Computed values

Within r2SCAN on r2SCAN+rVV10 geometries, intact adsorbed EtOH on bare amorphous Al2O3 (coverage 0.90 per nm²) (remark: one small patch, and a learned potential made the glass; at best metastable, as a reacted form is lower) is found to have a vacuum level with the adsorbate relative to that of the adsorbate-free surface of -1.08 eV.
a 2% biaxially compression-strained free-standing 2H-WSe2 monolayer carrying a single W adatom was studied in HSE06 (remark: the same atoms are lower as another defect; such values missed their lab check), where its (+/0) donor level above the valence band equals 0.58 eV, its (+/0) donor level below the conduction band equals 1.57 eV, its Fermi-level position of the +1/0 charge-state transition, with the vacuum level as zero equals -4.82 eV, its (0/-) acceptor level above the valence band equals 2.32 eV, its (0/-) acceptor level below the conduction band equals -0.17 eV and its Fermi-level position of the 0/-1 charge-state transition, with the vacuum level as zero equals -3.08 eV.
the elementary step Si2Cl6* → 2 SiCl3* on a CoSi2(111) slab with Si termination and 5.4 CH2CHCH2/nm² precoverage (cell cross-section 1.12 nm^2) was studied in harmonic transition-state theory on RPBE//rev-vdW-DF2 (remark: the surface itself rearranges; no saddle, and the path may rise further; may be too fast, as any rise to the separated fragments isn't counted), where its log10 of the reactive sticking probability at 300 °C, assuming no blocking by the layer equals -29.0.
Within RPBE on rescaled rev-vdW-DF2 geometries, a single Ge-for-Ti substitution 1.0 Å deep in the Si-terminated C49-TiSi2(021) slab (axes a < c < b, Ge relaxes off the site) (remark: the same calculation in rev-vdW-DF2 missed its lab check on pure metals; the real surface would probably be partly covered by its own adatoms; metastable, as the impurity lies lower away from the site) is found to have an E_sub (Ge replacing Ti, solid Ge and Ti as references) of 2.50 eV.